the 8-formula-unit perovskite SrZrO3 cell containing 1 Al in place of Zr and 1 H on interstitial sites (stress-free P1 cell, most stable ordering found, pseudocubic frame with a ≤ b ≤ c) was studied in PBEsol on r2SCAN+rVV10 geometries (remark: not checked against measurements), where its ⟨Z*aa⟩ of Al equals 3.62 e, its average Born effective charge of Al along the b axis equals 3.63 e, its mean Al Born charge Z* parallel to the c axis equals 3.67 e, its ⟨Z*aa⟩ of O equals -2.75 e, its average Born effective charge of O along the b axis equals -2.60 e and its mean O Born charge Z* parallel to the c axis equals -2.72 e.